formula & case & method & remark & absolute IR intensity A per cell (E-field perpendicular to the surface) [km/mol] \\
\hline
α-cristobalite SiO$_{2}$(101) slab bearing 4.9 single silanols (≡Si-OH) per square nanometer of surface & band of the O-H stretch of OH bonded to Si (2 modes per cell) at the reacting site after the step Hf-O-H* + HfCl4 → Hf-O-HfCl3* + HCl (earlier: HfCl4 binds at O-H and loses Cl as HCl, then H2O replaces the grafted group's Cl with OH, releasing HCl (three times)), 1.6 nm² cell & r2SCAN+rVV10 & not checked against measurements; the product may have lower forms & 17 \\
Si(100)-(2×1), with one H on each dimer atom & band of the Si-H stretch of SiH bonded to three Si (the 2nd highest in wavenumber of 3 such; 2 modes per cell) at the reacting site after the step Si-H* + Ir(acac)3 → Si-Ir(acac)2* + Hacac, 1.2 nm² cell & r2SCAN+rVV10 & not checked against measurements; the product may have lower forms & 16 \\